DFT results

Compound; Symmetry; System; Method; Remark; Result; measured
second transition state in the aqueous cleavage of the Si-O bond of Si(OSiH3)2(OH)-OSiH3 (a cluster model of SiO2) by water (helped by acetic acid); -; "3 further explicit waters, etchant at 1 mol/L, associative path; at this point: Si-O breaks and 2 H transfers"; ωB97M-V/SMD//B3LYP-D4; -; "Wiberg bond index of the Si–O bond to the leaving group 0.39; intrinsic atomic orbital partial charge on the central silicon atom 1.88 e; IAO atomic charge on the departing O atom -0.86 e"; -
amorphous ZrSiO4; -; one He atom, at one cell's bottleneck, in a ring of 3 Zr, 2 Si and 5 O atoms, centred 1.99 Å from the nearest atom of the undisturbed glass, closest contact He to O 2.15 Å; r²SCAN on r²SCAN+rVV10 geometries; "the same calculation in r2SCAN+rVV10 missed its lab check on average over such films; a learned potential made the glass"; "E_a for permeation (highest transition state on the easiest route through the glass vs. the free gas) 0.71 eV; E_a for diffusion (highest transition state on the easiest route through the glass vs. the most stable site) 0.70 eV"; -
amorphous SiO2 with 4.1 OH/nm²; -; "reaction O-H* + Hf(NMe2)4 → O-Hf(NMe2)3* + HNMe2 (Hf(NMe2)4 = tetrakis(dimethylamido)hafnium) at a full inhibitor layer of benzotriazole (bound by benzotriazole + OH* → C6H4N3* + H2O; 2.1 per nm²), less one molecule per cell,, 1.45 nm² cell, gas at 10 Pa"; transition-state theory on ωB97M-V//r²SCAN+rVV10; "not checked against measurements; one patch of a glass that a learned potential made; the reference layer relaxed to a lower form; the slab has a lower form; with estimated vibrations"; "log10(net TOF / s⁻¹) at 150 °C, without competing reactions 3.7; log10(net TOF / s⁻¹) at 250 °C, without competing reactions 2.5; log10(net TOF / s⁻¹) at 350 °C, without competing reactions 1.5"; -
the aqueous cleavage of the Si-N bond of SiF3-NHSiH3 (a cluster model of silicon nitride) by H2F3⁻; -; 3 further explicit waters, etchant at 1 mol/L, an alternative to the lowest path found, associative path; r²SCAN-D4/SMD//B3LYP-D4; "this method missed its lab check; ωB97M-V's Si-N barriers are far below those from measured etch rates"; Gibbs free energy barrier at 25 °C (largest rise from the reactants or any preceding minimum) 37.7 kJ/mol; -
gas-phase dissociative ionization e⁻ + AlMe2(OH2) → AlMe2⁺ + H2O + 2 e⁻; -; -; r²SCAN-D4//ωB97X-D3(BJ); not checked against measurements; 0 K thermochemical threshold energy 6.82 eV; -
amorphous In-Ga-Zn oxide (In:Ga:Zn = 3:1:1); -; "O atom (bonded to 3 In and 1 Ga; to 2 In and 1 Ga without the defect; 3.89 Å from the defect) at an O vacancy (charge +2; the missing O was bonded to 2 In and 2 Zn; nearest metals Zn at 2.2 Å, Zn at 2.7 Å, In at 2.9 Å, Ga at 3.1 Å and Ga at 3.1 Å)"; HSE06 on r²SCAN geometries; "such values missed their lab check; a learned potential made the glass"; C_Q(¹⁷O) 3.20 MHz; -
O vacancy near the interface of monoclinic HfO2 with its (001) face on amorphous SiO2; -; 5.9 Å into the monoclinic HfO2 from interface 1, total charge 0, reaction: among the atoms of the O vacancy + H2, a step that breaks Hf-H, Hf-H and Hf-H and forms Hf-H and Hf-H; r²SCAN+rVV10; "one path at one site in one model; not checked against measurements"; "E_IS − E(site⁰) − E(H2, gas) -1.12 eV; final-state energy, E_FS, with the bare neutral site and H2 in the gas phase as the energy zero -0.99 eV"; -
β-silicon nitride; -; Hg incorporated on the Si sublattice (Hg(Si)), charge -2, atom: N with 2 Si at 1.63 to 1.64 Å and 1 Hg at 2.09 Å, 2.1 Å from the defect; PBEsol ΔSCF on r²SCAN geometries; such values missed their lab check; "N 1s BE shift referenced to the same crystallographic site in the pristine host -2.41 eV; N 1s core-level binding energy shift relative to the average over N sites in the perfect crystal -2.31 eV"; -
palladium (Pd); Fm-3m, no. 225; cadmium as a solute on the (111) face, unreconstructed, with the A step (close-packed, with a square microfacet), on the vicinal (557) surface with terraces 13.4 Å wide, one Cd per 8.2 Å of step; r²SCAN+rVV10 on rescaled PBEsol geometries; "not checked against measurements; run without spin, though the metal is nearly magnetic"; "energy gain on moving from the preferred terrace site to the preferred step site (positive if more stable at the step) 0.08 eV; change in step energy per unit length on moving Cd from the terrace to the step -10 meV/Å; log10 enrichment factor of the preferred step site over the preferred terrace site from dilute-limit Boltzmann statistics at 25 °C 1.4; log10 enrichment factor of the preferred step site over the preferred terrace site from dilute-limit Boltzmann statistics at 200 °C 0.9; log10 enrichment factor of the preferred step site over the preferred terrace site from dilute-limit Boltzmann statistics at 400 °C 0.6"; -
CH3CC* → CH2CC* + H* on Al/Sc-terminated Al3Sc(111); -; -; RPBE//rev-vdW-DF2; -; forward activation barrier from the adsorbed reactant 0.90 eV; -
an isolated pair of neutral Cl and Zr atoms; -; lowest electronic state found, spin-unrestricted; scalar-relativistic r²SCAN; -; "S² expectation value at an internuclear distance of 0.25 Å 0.79; S² expectation value at an internuclear distance of 0.3 Å 3.75; S² expectation value at an internuclear distance of 0.35 Å 0.79; S² expectation value at an internuclear distance of 0.4 Å 0.75; S² expectation value at an internuclear distance of 0.45 Å 0.75; S² expectation value at an internuclear distance of 0.5 Å 0.75"; -
amorphous InGaZnO4 quenched at 3 K/ps; -; "O atom (bonded to 3 In and 1 Zn; 2.66 Å from the defect) at an O vacancy holding one H (charge +1; as H on metal; the missing O was bonded to 2 Ga and 1 Zn; nearest metals Ga at 1.8 Å, Ga at 2.0 Å, Zn at 2.7 Å, Zn at 2.9 Å and Zn at 3.2 Å)"; LAK on r²SCAN geometries; "such values missed their lab check; a learned potential made the glass"; C_Q(¹⁷O) -1.38 MHz; -
exchange equilibrium [SiO(C6H4O2)(OH)2]^2- + C6H6O2 <=> [Si(C6H4O2)2(OH)2]^2- + H2O in aqueous medium; -; ligand, in any protonation state: catecholate; ωB97M-V/SMD//B3LYP-D4 with 12 explicit outer waters; not checked against measurements, and ωB97M-V/SMD's mean absolute error on binding constants is 1.8 log units; "logarithm of the equilibrium constant (log_10 K) at 25 °C 9.2; standard Gibbs free energy of reaction at 25 °C -52.3 kJ/mol"; -
cubic cerium dioxide; -; Zn incorporated on the Ce sublattice (Zn(Ce)); r²SCAN with HSE06 band edges; "r2SCAN misplaces the host's 4f levels; a charge may not be stable; the host's gap may be too narrow; the carriers probably lie mostly on the host's atoms"; "(3+/4+) transition level above the valence band 0.78 eV; (3+/4+) transition level below the conduction band 2.85 eV; (2+/3+) triple donor level above the valence band 0.97 eV; (2+/3+) triple donor level below the conduction band 2.66 eV; (+/2+) double donor level above the valence band 0.98 eV; (+/2+) double donor level below the conduction band 2.65 eV"; -
AlClF2 adsorbed at the Al-terminated γ-TiAl(110) surface; -; -; detailed balance with unit sticking on rev-vdW-DF2; this method missed its lab check on binding energies; "log10(k_des/s⁻¹) at 200 °C -5.7; log10(k_des/s⁻¹) at 300 °C -1.7; log10(k_des/s⁻¹) at 400 °C 1.0"; -
zinc-blende Si0.5Ge0.5; F-43m, no. 216; vacancy–B complex (v(Si)–B(Si)), an ordered alloy, charge -1, spin 1, about Cs symmetry, nucleus: B with 4 Ge at 2.08 to 2.19 Å, part of the defect, 5.89 Å from the atom with the most spin; r²SCAN on HSE06 geometries; in a test radical the isotropic part was over 25% off the all-electron value; "isotropic ¹¹B hyperfine coupling constant 1.01 MHz; b(¹¹B) (A∥ = a + 2b) 0.38 MHz"; -
diamond cubic silicon; -; H interstitial (H(i)), net spin 0 μB at charge +1 and 1 μB at charge 0; hybrid DFT (HSE06); one charge is never the lowest (negative U); "(0/+) donor level above the valence band 0.95 eV; (0/+) donor level below the conduction band 0.19 eV"; Si (Fd-3m): defect level below the conduction band = 0.175 eV (for H, donor (0/+), bond-centred interstitial H, ionization enthalpy, in situ DLTS), defect level below the conduction band = 0.18 eV (single crystal, for H, donor, bond-centred interstitial H, DLTS and muon spin rotation)
otherwise H-terminated 4H-SiC(000-1); -; reaction H(g) + F* → HF(g) (abstraction by a radical) at a surface C atom, a neighbouring C bears H, 0.98 nm² cell; r²SCAN+rVV10; -; "zero-point vibrational energy (ZPVE) correction to the barrier from the adsorbed state -0.02 eV; ΔZPE (separated reactants → transition state) 0.01 eV; ZPE(adsorbed pre-reaction complex) − ZPE(separated reactants) 0.03 eV; zero-point energy correction to the reaction energy (separated reactants to separated products) 0.18 eV"; -
Y-doped tetragonal (P42/nmc) Hf0.5Zr0.5O2 with Y on 6.25% of cation sites and compensating vacancies on 1.56% of O sites; -; clamped to the polar phase's (111) plane at -3% biaxial strain, in its own lowest orientation, one quasi-random Hf15Zr15Y2O63 cell; r²SCAN+rVV10; the tetragonal cell is distorted, and is tetragonal only on average; "V/N_cation 34.42 Å^3; average in-plane normal stress, (σ_1 + σ_2)/2, tension positive -1.8 GPa"; -
monoclinic hafnia; -; H interstitial (H(i)), in its lowest form at each charge; hybrid DFT (HSE06); not checked against measurements; "charge-state +1 relaxation volume, Fermi level pinned to the valence band edge 0.7 Å^3; defect relaxation volume in charge state +1 at E_F = E_CBM 0.8 Å^3; linear strain dependence of the formation energy under in-plane biaxial tension on (001), defect charge +1, Fermi level pinned at the valence band edge -28 meV/%; linear coefficient of E_f(ε) for uniaxial stress in the [100] direction, ε > 0 in tension, charge state +1, ε_F at the VBM 20 meV/%"; -
CH3CH(CH2)CH3 adlayer on the Al/Ir-terminated IrAl(110) surface; -; 1.02 nm² cell; optB88-vdW//rev-vdW-DF2; not checked against measurements; "average formation energy per adsorbed species at 1.0 per square nanometre, relative to CH4 and H2 in the gas phase 2.08 eV; average formation energy per adsorbed species at 2.0 per square nanometre, relative to CH4 and H2 in the gas phase 1.99 eV; average formation energy per adsorbed species at 2.9 per square nanometre, relative to CH4 and H2 in the gas phase 1.95 eV; average formation energy per adsorbed species at 3.9 per square nanometre, relative to CH4 and H2 in the gas phase 1.91 eV; average formation energy per adsorbed species at 4.9 per square nanometre, relative to CH4 and H2 in the gas phase 2.21 eV; average formation energy per adsorbed species at 5.9 per square nanometre, relative to CH4 and H2 in the gas phase 2.72 eV"; -
initially bare NiAl(110), after adsorbing 1.1 I per nm²; -; removal of one surface atom as Ni(g), 0.92 nm² cell; r²SCAN+rVV10; "not checked against measurements; an upper bound"; minimum removal energy over the sites sampled, any ligands coming from the surface 5.59 eV; -
gas-phase reaction SiH3CH2CHCH2 → SiH3CHCHCH2 + H; -; -; a collision-limit estimate on r²SCAN-D4//PBE0-D3(BJ) with Lindemann falloff; not checked against measurements; log₁₀ k_ub (s⁻¹), upper bound at T = 300 °C and p(N2) = 100 Pa -13.5; -
clean α-Al2O3(0001) surface; -; S atom (bonded to H and C, and to Al of the surface) of intact adsorbed MeSH, coverage 0.73 per nm²; r²SCAN ΔSCF on r²SCAN+rVV10 geometries; its lab check passed, but had no case like this; BE(S 2p3/2) relative to E_vac of the surface prior to adsorption (single-line experimental calibration) 170.16 eV; -
Mn + W system (two neutral atoms in free space); -; lowest electronic state found, classical scattering by the repulsive part of the potential, by centre-of-mass energy; scalar-relativistic ωB97M-V; not checked against measurements; "MTCS at 100 eV 3.81 Å²; MTCS at 300 eV 2.56 Å²; MTCS at 1000 eV 1.52 Å²; MTCS at 3000 eV 0.840 Å²"; -
bare RuAl(110); -; "surface Ru atom (bonded to 6 Al and 4 Ru, and to F of the adsorbate; level with the adsorbate-free surface's top heavy atom) beside intact adsorbed TiF4, coverage 1.00 per nm²"; RPBE ΔSCF on r²SCAN+rVV10 geometries; its lab check passed, but had no case like this; Ru 3d5/2 binding energy shift relative to the substrate peak 0.02 eV; -
interstitial F in amorphous In-Ga-Zn oxide (In:Ga:Zn = 2:3:1); -; at a site where it rests at charge -1 as a fluoride ion, with F bonded to Zn at 1.99 Å, In at 2.22 Å, Fermi level at the conduction band minimum, against ½F2; HSE06 (relaxed in HSE06); "a learned potential made the glass; not checked against measurements; one site in one model"; formation energy at charge -1 -3.11 eV; -
H at an interstitial site in amorphous Ga-Zn oxide (Ga:Zn = 1:2 at. ratio); -; mean over samples; HISS + transition-state theory with r²SCAN prefactors; "a learned potential made the glass; the activation energy is too high, to judge by measurements"; diffusion activation energy of the defect (charge state +1, 100–400 °C) 1.47 eV; -
the gas-phase dissociation SO2F2 → SOF2 + O; -; -; CCSD(T)//ωB97X-D3(BJ); not checked against measurements; BDE at 0 K 4.17 eV; -
gas-phase dissociative ionization e⁻ + Sn(tBu)(NMe2) → Sn(NMe2)⁺ + tBu + 2 e⁻; -; -; ωB97M-V//ωB97X-D3(BJ); not checked against measurements; 0 K thermochemical threshold energy 8.23 eV; -
one K atom on a free-standing 1H-WS2 monolayer with an S tetravacancy, two adjacent sites vacant in both the top and bottom faces; -; -; rev-vdW-DF2 on r²SCAN+rVV10 geometries; the same calculation in r2SCAN+rVV10 missed its lab check; "binding energy at the most stable site, relative to the free atom (positive = bound) 2.69 eV; transition-state energy relative to the isolated atom, for passage through the sheet 2.98 eV; energy at the most stable site relative to an adatom on the pristine sheet -1.52 eV; ΔE_TS for passing through the sheet (ref. adatom on pristine sheet) 4.16 eV"; -
clean molybdenum (110) surface; -; "dicarbonyl(methylcyclopentadienyl)(nitrosyl)molybdenum adsorbed on a full inhibitor layer of (dimethylamino)trimethylsilane (bound by SiMe3(NMe2) → SiC5H14N* + ½ H2; 2.0 per nm²), less one molecule per cell,, 1.54 nm² cell, gas at 10 Pa"; transition-state theory on optB88-vdW//r²SCAN+rVV10; "not checked against measurements; the adsorbed molecule has taken so much charge that it has all but reacted; with estimated vibrations"; log10 of the equilibrium fractional coverage by the intact molecule at 250 °C, ignoring reactions 0.0; -